Simulation summary

- Rb2MgZnF6 (space group P4/mmm): DD-r2SCANH with spin-orbit coupling calculated energy band gap 10.72 eV
- HgSn2Ge12As2 (space group P-3m1): r2SCAN+rVV10 net magnetization 0.00 Bohr magnetons per atom